Calculated properties

Q: What does RPBE//r²SCAN+rVV10 give for the reaction Li(CO)* + CO(g) → Li(CO)2* at a top Li atom (originally bonded to 5 F) on LiF(100) slab (simulation cell with a 1.18 nm² cross-section parallel to the surface) (remark: not checked against measurements; a state may be metastable)?
A: The reaction energy of the ligand's uptake is 1.58 eV.

Task: estimate the one-shot HSE06 on r²SCAN+rVV10 orbitals and geometries result for a substrate-free Hf₀.₅Zr₀.₅O₂ film with a thickness of 8 cation layers, cut parallel to the (101) plane of the polar Pca21 crystal ([001] polar axis, Hf and Zr on alternating atomic planes, pristine surfaces) (remark: not checked against measurements; the k-mesh can miss a band edge).
Answer: electron affinity (from the bulk band edge, polarization's positive face) 0.62 eV and electron affinity (from the bulk band edge, polarization's negative face) 2.75 eV